dissociative electron capture by Ru(PF$_3$)$_5$ in the gas phase giving Ru(PF$_3$)$_4$ + PF$_3$⁻ by r2SCAN-D4//ωB97X-D3(BJ) (remark: not checked against measurements) => 0 K thermochemical threshold energy 2.08 eV
gas-phase dissociative ionization e⁻ + Zr(NMe2)3(OSiH3) → Zr(NMe2)3⁺ + SiH3O + 2 e⁻ by B2GP-PLYP-D3(BJ)//ωB97X-D3(BJ) (remark: not checked against measurements) => 0 K thermochemical threshold energy 11.08 eV